crystal, case, functional, remark, result
gaseous BMe⁺, "doublet, cation of: methylboron", ωB97X-D3(BJ), -, B–C distance 1.483 Å
amorphous In-Ga oxide (In:Ga = 2:1), "In atom (with a share of the trapped electrons; neighbours O at 2.05, 2.09, 2.15 and 2.23 Å; nearest metal In at 2.91 Å; 2.16 Å from the defect) at an O vacancy holding one H (charge -1; as H on metal; the missing O was bonded to 3 In and 1 Ga; nearest metals In at 1.7 Å, Ga at 2.2 Å, In at 2.2 Å, Ga at 2.5 Å and Ga at 3.5 Å)", LAK on r²SCAN geometries, "such values missed their lab check, which had only other elements; a learned potential made the glass; metals trap two of the electrons, and in HSE06 such forms are almost never as stable as charge +1; the sign means little, as η is near 1", indium-115 quadrupolar coupling C_Q 137 MHz; asymmetry η_Q of the quadrupole coupling tensor 0.90